| formula | system | theory | remark | d_min(Ga–O) [Å] | Ga-O bond length (max) [Å] | Ga(surface)-O(adsorbate) bond distance [Å] |
|---|---|---|---|---|---|---|
| amorphous InGaZnO4 with a surface OH density of 6.9 nm⁻² | surface Ga atom (bonded to 3 O, and to O of the adsorbate; 1.5 Å below the adsorbate-free surface's top heavy atom) beside the adsorbed product of the step O-SnBr3* + H2O → O-SnBr2(OH)* + HBr (earlier: SnBr4 binds at O-H and loses Br as HBr), at a coverage of 0.86/nm² | r²SCAN+rVV10 | one small patch, and a learned potential made the glass; the surface is metastable, as it has a lower form; the product may have lower forms | 1.80 | 1.87 | 1.91 |